PtS2 (platinum disulfide) (P-3m1), 2D form, 1 ML | r2SCAN+rVV10 | E_vac − E_CBM: 4.64 eV
Sn3Se2Te (100) (Immm), t_film = 8.7 Å | HSE | E_vac − E_CBM: 3.75 eV
Sc3In2AlN6 (100) (C2/m), t_film = 6.8 Å | GGA-PBE | E_vac − E_CBM: 2.44 eV
Na2LiF3 (P-3m1), (10-10) surface, 11.0 Å film | HSE06@PBE | E_vac − E_CBM: 1.32 eV
K2GeF6 (P-3m1), (10-10) surface, 19.5 Å film | GGA-PBEsol | E_vac − E_CBM: 1.41 eV
GaAl2PAs2 (11-20) (P3m1), t_film = 4.0 Å | GGA-PBE | E_vac − E_CBM: 3.71 eV
MoS2, sheet | PW91 | E_vac − E_CBM: 4.38 eV
ordered ZnS0.5Te0.5 (11-20) (P3m1), t_film = 6.1 Å | HSE03 | E_vac − E_CBM: 3.21 eV
SnGe4C (11-20) (P3m1), t_film = 3.9 Å | GGA-PBE | E_vac − E_CBM: 4.22 eV
GaAlNAs (11-20) (R3m), t_film = 7.1 Å | GGA-PBEsol | E_vac − E_CBM: 4.57 eV
Si3CGe2 (Imm2), (100) surface, 3.6 Å film | LDA | E_vac − E_CBM: 4.30 eV
Ga5P3As2 (I-4m2), (100) surface, 5.9 Å film | r²SCAN | E_vac − E_CBM: 4.83 eV
ordered Sn0.5Ge0.5S (Pmc2_1), 2D form, number of layers: 4 | GGA-PBEsol (remark: doubtful) | E_vac − E_CBM: 4.76 eV
LaLuO3 (P3m1), (11-20) surface, 3.8 Å film | HSE | E_vac − E_CBM: 1.37 eV
ordered Ge0.5Si0.5O2 (100) (Pmn2_1), t_film = 4.1 Å | GGA-PBEsol | E_vac − E_CBM: 6.68 eV
PbGeO2 (Pc), 2D form, 1 ML | r2SCAN+rVV10 | E_vac − E_CBM: 2.17 eV
GaAl2P3 (11-20) (P3m1), t_film = 7.7 Å | revPBE | E_vac − E_CBM: 4.11 eV
NaSbO2 (sodium antimonite) (C2/c), (001) face, t_film = 6.6 Å | GGA-PBEsol | E_vac − E_CBM: 3.24 eV
In3P2As (100) (I-4m2), t_film = 4.3 Å | PBEsol+D3 | E_vac − E_CBM: 3.54 eV
Li3PS4 (lithium thiophosphate) (I-42m), (100) face, t_film = 8.4 Å | HSE06@PBE | E_vac − E_CBM: 3.44 eV
MgBr2 (magnesium bromide), 2D form | rSCAN | E_vac − E_CBM: 2.87 eV
wurtzite magnesium selenide (10-10), t_film = 7.3 Å | PBE+D3(BJ) | E_vac − E_CBM: 3.49 eV
half-Heusler ScAuSn (110) (F-43m), t_film = 4.5 Å | HSE (remark: doubtful: the step to a band edge, which was taken from another method's bands, may not hold here) | E_vac − E_CBM: 3.46 eV
ordered Zr0.5Ti0.5S2 (010) (P2_1/m), t_film = 7.3 Å | GGA-PBEsol | E_vac − E_CBM: 5.07 eV